Computed values

| formula | functional | remark | result |
|---|---|---|---|
| dissociation of adsorbed CHCHC into adsorbed CHC and CH on the Si-terminated (112) surface of tetragonal WSi2 | harmonic transition-state theory on RPBE//rev-vdW-DF2 | a much lower path may exist | log10 k_fwd (s⁻¹) at 200 °C -12.2; log10 k_fwd (s⁻¹) at 300 °C -7.8; log10 k_fwd (s⁻¹) at 400 °C -4.7 |
| (CH3)3CN* + O* → CH3C(CH2)(CH3)N* + OH* on Mo(111) | harmonic transition-state theory on r²SCAN+rVV10//rev-vdW-DF2 | the same calculation in rev-vdW-DF2 missed its lab check on barriers | log10 of the forward rate constant in s⁻¹ at 200 °C, per site at unit coverages 2.8; log10 of the forward rate constant in s⁻¹ at 300 °C, per site at unit coverages 4.5; log10 of the forward rate constant in s⁻¹ at 400 °C, per site at unit coverages 5.7; common logarithm of the rate constant of the back reaction in s⁻¹ per site, at 300 °C and unit coverages 7.2 |